First-principles data

Compound & Symmetry & System & Functional & Remark & Result \\
\hline
amorphous InGaZnO$_{4}$ (a-InGaZnO$_{4}$) & - & O atom (neighbours Ga at 2.03 Å (which has 5 O), In at 2.04 Å (4 O), In at 2.22 Å (6 O); 2.34 Å from the defect) at an O vacancy (charge +2; the missing O was bonded to 2 In and 1 Ga; nearest metals In at 2.3 Å, In at 2.5 Å, Ga at 3.0 Å, In at 3.2 Å and Ga at 3.4 Å) & DFT (r2SCAN) & not checked against measurements; a learned potential made the glass; without the cell's charged background, about 0.2 eV higher per unit of positive charge; with the core hole its sign may differ & O 1s BE shift (initial state only) vs. mean O BE of the defect-free film 0.51 eV; initial-state ΔBE(O 1s) vs. the same atom without the defect 0.80 eV \\
rutile-phase TiO$_{2}$ containing 2 Al in place of Ti and 1 vacant O site per 8 formula units & - & lowest arrangement found, (110) film clamped to the lattice of IrO2, space group Cm, the ideal rutile cell's axes a ≤ b, single domain at 0 K and fixed strain & r²SCAN+rVV10 with PBEsol's Born charges and ε∞ & this method missed its lab check; the cell is polar, so this may be a frozen ferroelectric's response; undoped rutile TiO2 comes out much too soft & out-of-plane dielectric constant between fields of ±1 MV/cm 31.5; electric-field-induced polarisation at 1 MV/cm along the stiffer of the two film-normal directions 2.59 μC/cm²; electrostatic energy density stored at 1 MV/cm in the dielectrically stiffer direction along the film normal 1.28 J/cm³ \\
free-standing (100) film of 4 cation layers cut from body-centred tetragonal (P42/mnm) AlN & - & indexed on a 5.3 × 5.3 × 3.1 Å cell, bare & r²SCAN+rVV10 & not checked against measurements & γ$_{surf}$ (mean of both faces) 1.93 J/m2; energy referenced to the bulk hexagonal wurtzite (P63mc) crystal 562.6 meV per cation; energy of the crystal that it was cut from relative to the bulk wurtzite (P63mc) phase 71.5 meV per cation; absolute vacuum-level difference between the two surfaces 0.00 eV \\
BCl$_{3}$ adsorbed on low-cristobalite SiO$_{2}$(101) with a surface F density of 4.9 nm⁻² & - & coverage 0.61 per nm², intact & r²SCAN+rVV10 & - & nearest nonbonded approach of adsorbate B to surface F 2.94 Å; largest adsorption-induced change in B-Cl bond length 0.010 Å \\
ordered Hf$_{0.5}$Zr$_{0.5}$O$_{2}$ & Pc, no. 7 & tungsten-for-hafnium substitution (WHf), net spin 0 μB at charge +2 and 1 μB at charge +1 & HISS & this method missed its lab check & E(+/2+) - E$_{VBM}$ 3.41 eV; E$_{CBM}$ - E(+/2+) 3.09 eV \\
zinc-blende GaAs & F-43m, no. 216 & tungsten in an interstitial position (W$_\text{i}$), in its lowest form at each charge & DD-r²SCAN & - & E(+/2+) - E$_{VBM}$ 0.44 eV; shift per unit pressure of the (+2/+1) defect level measured from the valence band edge, E$_{T}$ − E$_{V}$ -21 meV/GPa; d[E$_{C}$ − ε(+2/+1)]/dP 135 meV/GPa \\
the aqueous cleavage of the Hf-O bond of Hf(OH)2F-OHf(OH)3 (a cluster model of HfO2) by acid hydrolysis with H3O⁺ & - & 3 further explicit waters, etchant at 1 mol/L, hydrolysis & r²SCAN-D4/SMD//B3LYP-D4 & this method missed its lab check; the change with temperature is unreliable; the metal has fewer neighbors than in many solids, so may react far more easily than its film; the metal may hold too few waters; ωB97M-V's barriers on metals are below measured ones; forms with a further bridge, which can be much lower, were left out & log10 of the per-bond transition state theory rate in s⁻¹ at 80 °C in 1 M etchant 3.9; log10 of the per-bond transition state theory rate in s⁻¹ at 160 °C in 1 M etchant 5.3 \\
gaseous NbCl5(AsH3) & - & - & PBE0-D3(BJ) & - & dipole moment 3.25 D; highest occupied molecular orbital eigenvalue, ε$_{HOMO}$ -8.50 eV; calculated HOMO-LUMO separation 4.57 eV; zero-point correction 81.8 kJ mol⁻¹; absolute entropy at 298 K (standard state) 467 J/(mol K); harmonic wavenumber of the most intense infrared absorption 388 cm^-1 \\
gas-phase DEA channel Ta(SH)$_{4}$ + e⁻ → Ta(SH)$_{3}$⁻ (rearranged) + SH & - & - & CCSD(T)//ωB97X-D3(BJ) & not checked against measurements & thermochemical reaction threshold ΔE(0 K) 0.23 eV \\
bond-cleaving attack of water, assisted by H$_{3}$PO$_{4}$, on the Si–O bond of the SiON cluster model Si(NHSiH$_{3}$)$_{2}$(OH)-OSiH$_{3}$ in the aqueous phase & - & 3 further explicit waters, etchant at 1 mol/L, associative path & r²SCAN-D4/SMD//B3LYP-D4 & this method missed its lab check & Gibbs free energy of the reactant complex relative to the separated reactants at 25 °C 34.3 kJ mol⁻¹; ΔG‡(TS1) vs. separated reactants (Si–O formation, 25 °C) 62.9 kJ mol⁻¹; Gibbs energy change from the separated reactants to the first intermediate (adduct) at 25 °C 28.2 kJ mol⁻¹; ΔG(separated reactants → adduct Int2) at 25 °C 25.7 kJ mol⁻¹; G(INT3, adduct) − G(separated reactants) at 25 °C 47.5 kJ mol⁻¹; ΔG(isolated reactants → Si–O cleavage TS4) at 25 °C 60.7 kJ mol⁻¹ \\
α-Si$_{3}$N$_{4}$ & P31c, no. 159 & vanadium-for-silicon substitution, on the 6c site with 4 N neighbours at a mean 1.74 Å & DD-RSH-CAM & this method missed its lab check & upper limit of the stable charge-state range 1 e \\
Mo(110), with half a layer of O in threefold hollows (2×1) & - & F atom (bonded to 3 Mo of the surface) of reacted SiF4 (split into F3Si (on O) and F (on Mo)), coverage 0.89 per nm² & RPBE ΔSCF on r²SCAN+rVV10 geometries & not checked against measurements; other products may be lower & F 1s XPS chemical shift referenced to F bonded to Si in the free SiF$_{4}$ molecule after addition of the adsorbate-free surface's work function -5.14 eV \\
Ru(0001), with a quarter layer of O in hcp hollows (2×2) & - & surface Ru atom (bonded to O and 9 Ru, and to C and Ru of the adsorbate; 1.1 Å below the adsorbate-free surface's top heavy atom; one of 2 alike) beside reacted RuCpEt(CO)2 (split into C7H5O2Ru (on Ru) and C2H5 (on Ru)), coverage 0.99 per nm² & PBEsol ΔSCF on r²SCAN+rVV10 geometries & its lab check passed, but had no case like this; other products may be lower & Ru 3d5/2 BE (vs. E$_{F}$, one-point calibration to experiment) 280.18 eV; ruthenium 3d5/2 core-electron binding energy shift (ΔCEBE) from the same level in the substrate 0.18 eV \\
the reaction SiHOH* → SiOH* + H* on Mo/Si-terminated tetragonal MoSi2(110) & - & - & harmonic transition-state theory on RPBE//rev-vdW-DF2 & - & log10(k$_{f}$/s⁻¹) at 200 °C 6.8; log10(k$_{f}$/s⁻¹) at 300 °C 8.0; log10(k$_{f}$/s⁻¹) at 400 °C 8.8; log₁₀(k_−1/s⁻¹), reverse step, per site with θ = 1 for each reacting adsorbate, T = 300 °C 8.2 \\
Zr$_{41}$Si$_{11}$N$_{48}$ (amorphous) & - & without spin, neighbours within 0.45 Å of the summed covalent radii & DFT (r2SCAN) & a learned potential made the glass & mean d(N-Si) 1.75 Å; ⟨d(Si–Si)⟩ 2.48 Å; mean d(N-Zr) 2.23 Å; mean d(Si-Zr) 2.91 Å; ⟨d(Zr–Zr)⟩ 3.46 Å \\
gas-phase dissociative ionization e⁻ + Ru(EtCp)Me → Ru(EtCp)⁺ + CH3 + 2 e⁻ & - & - & ωB97M-V//ωB97X-D3(BJ) & not checked against measurements & thermochemical reaction threshold ΔE(0 K) 8.49 eV \\